Simulation summary

At the r2SCAN + defect scattering theory level, an interstitial O atom paired with an Al vacancy defect in Al3Zr (Pm-3m, cubic) (remark: not checked against measurements; probably only metastable against splitting into two defects) shows a residual resistivity in the dilute limit of 15.2 μΩ cm per at.%.

According to LAK + defect scattering theory, one excess Zr atom in Zr3Al (Pm-3m, cubic) (having replaced one Al by kick-out, that Al pushed off its site) (remark: not checked against measurements; a host atom left its site as it relaxed) has a residual resistivity in the dilute limit of 67.1 μΩ cm per at.%.

At the r2SCAN + defect scattering theory level, an interstitial O atom paired with an Al vacancy defect in Al2Ti (Cmmm, orthorhombic) (Al vacancy on Wyckoff position 4j, cell setting a < b) (remark: not checked against measurements) shows a residual resistivity in the dilute limit (averaged over directions) of 38.8 μΩ cm per at.%, a residual resistivity in the dilute limit (along a) of 29.5 μΩ cm per at.%, a residual resistivity in the dilute limit (along b) of 36.0 μΩ cm per at.% and a residual resistivity in the dilute limit (along c) of 51.0 μΩ cm per at.%.

According to r2SCAN + defect scattering theory, interstitial N next to a vacancy of Al in Al5Mo (R-3c) (vacancy on the 12c Al site, in a hole beside the vacant site) (remark: not checked against measurements; probably only metastable against splitting into two defects) has a residual resistivity in the dilute limit (averaged over directions) of 29.0 μΩ cm per at.%, a residual resistivity in the dilute limit (along a) of 31.3 μΩ cm per at.% and a residual resistivity in the dilute limit (along c) of 24.4 μΩ cm per at.%.

According to r2SCAN + defect scattering theory, one excess Al atom in NiSi2 (Fm-3m, cubic) (having replaced one Si by kick-out, that Si pushed off its site) (remark: not checked against measurements; the real crystal may never be dilute in its defects; less reliable, as a host atom has left its site) has a residual resistivity in the dilute limit of 26.9 μΩ cm per at.%.

According to LAK + defect scattering theory, one excess Hf atom in HfSi (Pnma, orthorhombic) (having replaced one Si by kick-out, that Si pushed off its site) (remark: not checked against measurements; only the initial slope, as a whole at.% may add far less; less reliable, as a host atom has left its site; spin-orbit coupling would change it) has a residual resistivity in the dilute limit (averaged over directions) of 123 μΩ cm per at.%.